Computed values

Cs₂Tl₂I₃Cl₃ [R3m], biaxial ε∥ = +0.5%, (0001) plane by HSE06@PBE -> calculated Eg^dir 1.723 eV
SnReSe₄ [P6̄m2] by r²SCAN+rVV10 -> near-Fermi-level density of states (DOS, window half-width ≈ 0.2 eV) 0.453 states/eV per atom
Sb2STe2, sheet by PBE+D3 -> calculated VBM–CBM gap 0.82 eV
Ta4TiN5 [P-6m2] by DFT-r2SCAN -> near-Fermi-level density of states (DOS, window half-width ≈ 0.2 eV) 0.287 states/eV per atom
Cd₂SiO₄ [I4/mmm] by DFT (LDA) -> E_form -1.80 eV atom⁻¹
Al4TeSe2S [P3m1] by PBE+D3(BJ) -> average volume per atom 25.1 Å³ per atom
Sc2CrO5 [Cmc21] by DFT-r2SCAN -> maximum local spin moment 2.110 Bohr magnetons
MnFePd₃Ni₃ [P4̄m2] by DFT-PBEsol -> average volume per atom 12.5 Å³ per atom
Sn3GeO8 [P2], +1% uniaxial strain along [010] by MACE-MPA-0 (machine-learned potential) -> average volume per atom 11.6 Å³ per atom
Ni4GeSi [P-6m2] by DFT-r2SCAN (remark: doubtful: it includes the strain energy of another functional's geometry) -> E_form -0.36 eV atom⁻¹
BiS₂ [P3̄m1] by r²SCAN+D3(BJ) -> near-Fermi-level density of states (DOS, window half-width ≈ 0.2 eV) 0.724 states/eV per atom, average vF 4.919 10⁵ m/s, energy relative to the C2/m phase 282.6 meV atom⁻¹
hexagonal Ni₂In, at 16 GPa by LAK (remark: doubtful: the average over energy may be far from the value at the Fermi level itself, and can even change the other way) -> near-Fermi-level density of states (DOS, window half-width ≈ 0.2 eV) 0.548 states/eV per atom